DFT results

Compound & Symmetry & System & Theory & Remark & Result \\
\hline
CrIn2Se4 & Imma & neutral indium-on-chromium antisite defect (In_Cr), 28 atoms per supercell & PBEsol & - & density of electronic states g(E) within roughly 0.4 eV on either side of the Fermi level 0.329 states/eV per atom; spin polarization near the Fermi level -13.90 %; M_tot per cell 9.441 μ_B; maximum spin magnetic moment on a single atom 3.064 μ_B \\
BaNiRuGe2 & I-4m2 & neutral Ge-on-Ni antisite, 25-atom cell & PBEsol & - & density of electronic states g(E) within roughly 0.4 eV on either side of the Fermi level 0.571 states/eV per atom \\
Hf2S5TaTe & P3m1 & gallium incorporated on the hafnium sublattice (Ga_Hf) (6-fold site), 1 of 8 replaced & SCAN+rVV10 & - & density of electronic states g(E) within roughly 0.4 eV on either side of the Fermi level 0.339 states/eV per atom \\
CoNiSnZr & F-43m & iron incorporated on the cobalt sublattice (Fe_Co), 1 of 8 replaced & r2SCAN & doubtful: the cells may be in different spin or electronic states, so their differences needn't come from the stated change & density of electronic states g(E) within roughly 0.4 eV on either side of the Fermi level 0.547 states/eV per atom \\